With HSE06-D3(BJ)//r2SCAN+rVV10, we obtain for the reaction O-SiHCl2* + H2O → O-SiCl2(OH)* + H2 (co-reactant's ligand exchange; following O-H* + SiHCl3 → O-SiHCl2* + HCl; the grafted Si is bonded to one O of the surface) on OH-terminated α-cristobalite SiO₂(101) with 4.9 OH nm⁻² as single silanols (1.63 nm² cell) (remark: not checked against measurements) a reactant adsorption energy (negative if bound) of -0.71 eV, a ΔE_rxn (separated reactants → separated products) of -1.08 eV, a reaction energy from separated reactants to separated products at the most favorable site found of -1.15 eV, an energy change on going from infinitely separated reactants to surface-bound products, before any desorb of -1.16 eV and an E_des of the gas-phase product of 0.08 eV.